DFT results

Crystal; Case; Method; Smallest distance between an boron atom and any aluminum atom [Å]; Smallest distance between an boron atom and any scandium atom [Å]; Expansion normal to the boundary relative to the clean boundary [Å]
interstitial B at the Σ3 (112)[1-10] symmetric tilt grain boundary in L12 Al3Sc; segregant areal density 1.22 nm^-2; r²SCAN; 2.13; 2.63; 0.09